DFT results

Compound  Symmetry  Method  Theoretical energy gap [eV]
LiTaO2  P63/mmc  HSE06 hybrid DFT  2.72
orthorhombic InHI$_{2}$  Immm  DD-RSH-CAM with spin-orbit coupling  2.03